Simulation summary

Formula, Case, Method, Remark, Result
3-layer stack of BN in Ab Bc Ab stacking, "bottom-up stacking notation, uppercase anions", optB86b-vdW, not checked against measurements, average electrostatic potential at the atoms of layer 2 relative to those of layer 1 (layers numbered from the bottom) 155.5 mV; average electrostatic potential at the atoms of layer 3 relative to those of layer 2 (layers numbered from the bottom) -155.5 mV
vdW stack of 6 WSe2 monolayers in AbA/BcB/CaC/AbA/BcB/CaC registry, "bottom-up stacking notation, uppercase anions", rev-vdW-DF2, not checked against measurements, average electrostatic potential at the atoms of layer 2 relative to those of layer 1 (layers numbered from the bottom) -42.8 mV; average electrostatic potential at the atoms of layer 3 relative to those of layer 2 (layers numbered from the bottom) -53.4 mV; average electrostatic potential at the atoms of layer 4 relative to those of layer 3 (layers numbered from the bottom) -53.3 mV; average electrostatic potential at the atoms of layer 5 relative to those of layer 4 (layers numbered from the bottom) -53.5 mV; average electrostatic potential at the atoms of layer 6 relative to those of layer 5 (layers numbered from the bottom) -62.1 mV
5-layer stack of MoS2 in AbA BcB CaC BcB AbA stacking, "bottom-up stacking notation, uppercase anions", LDA, not checked against measurements, average electrostatic potential at the atoms of layer 2 relative to those of layer 1 (layers numbered from the bottom) -68.8 mV; average electrostatic potential at the atoms of layer 3 relative to those of layer 2 (layers numbered from the bottom) -80.4 mV; average electrostatic potential at the atoms of layer 4 relative to those of layer 3 (layers numbered from the bottom) 80.4 mV; average electrostatic potential at the atoms of layer 5 relative to those of layer 4 (layers numbered from the bottom) 68.8 mV
4-layer WS2 with mixed R- and H-type stacking (AbA BcB CbC BcB), "bottom-up stacking notation, uppercase anions", LDA, not checked against measurements, average electrostatic potential at the atoms of layer 2 relative to those of layer 1 (layers numbered from the bottom) -66.5 mV; average electrostatic potential at the atoms of layer 3 relative to those of layer 2 (layers numbered from the bottom) -1.1 mV; average electrostatic potential at the atoms of layer 4 relative to those of layer 3 (layers numbered from the bottom) -11.9 mV